Relaxed structures from a DFT study of the reaction CH3OH* → CH3* + OH* on Mo(110) precovered with 8.9 Cl per nm²

They can include metastable forms and reference structures, such as a clean host or a free molecule. Learned potentials proposed many of the starting structures, and made any amorphous part.

A slab (Cl10Mo64), relaxed in rev-vdW-DF2 with the first 32 atoms held:
74
Lattice="10.9074 0 0 -3.6358 10.2836 0 0 0 25" pbc="T T F"
Mo 0 0 6
Mo 2.727 0 6
Mo 5.454 0 6
Mo 8.181 0 6
Mo -0.909 2.571 6
Mo 1.818 2.571 6
Mo 4.545 2.571 6
Mo 7.272 2.571 6
Mo -1.818 5.142 6
Mo 0.909 5.142 6
Mo 3.636 5.142 6
Mo 6.363 5.142 6
Mo -2.727 7.713 6
Mo 0 7.713 6
Mo 2.727 7.713 6
Mo 5.454 7.713 6
Mo 0.909 1.285 8.226
Mo 3.636 1.285 8.226
Mo 6.363 1.285 8.226
Mo 9.089 1.285 8.226
Mo 0 3.856 8.226
Mo 2.727 3.856 8.226
Mo 5.454 3.856 8.226
Mo 8.181 3.856 8.226
Mo -0.909 6.427 8.226
Mo 1.818 6.427 8.226
Mo 4.545 6.427 8.226
Mo 7.272 6.427 8.226
Mo -1.818 8.998 8.226
Mo 0.909 8.998 8.226
Mo 3.636 8.998 8.226
Mo 6.363 8.998 8.226
Mo 4.538 2.585 10.347
Mo -2.711 7.71 10.348
Mo 2.741 0.007 10.423
Mo 7.249 2.58 10.444
Mo 6.364 5.158 10.423
Mo -3.619 10.265 10.444
Mo 5.451 0.019 10.508
Mo 8.182 0.003 10.522
Mo 1.804 2.554 10.462
Mo 9.994 2.564 10.49
Mo 0.907 5.14 10.523
Mo 9.079 5.124 10.46
Mo 3.638 5.154 10.465
Mo 0.01 7.72 10.465
Mo 2.73 7.717 10.542
Mo 5.472 7.716 10.509
Mo 3.768 1.463 12.523
Mo 5.394 3.713 12.514
Mo 7.395 6.609 12.524
Mo -1.933 8.893 12.513
Mo 0.943 1.269 12.642
Mo 9.075 1.265 12.589
Mo 8.155 3.881 12.64
Mo 3.632 8.994 12.639
Mo -0.035 3.808 12.674
Mo 2.666 3.887 12.668
Mo -0.862 6.378 12.669
Mo 1.811 6.42 12.663
Mo 6.462 1.245 12.808
Mo 4.615 6.324 12.76
Mo 0.788 9.032 12.759
Mo 6.291 9.078 12.807
Cl 2.755 0.037 14.31
Cl 6.38 5.187 14.312
Cl 5.022 2.394 14.602
Cl 1.185 2.802 14.625
Cl -1.392 4.626 14.625
Cl 3.075 5.449 14.624
Cl 0.473 7.289 14.623
Cl 4.838 8.112 14.624
Cl 7.854 8.105 14.602
Cl 2.398 9.837 14.625
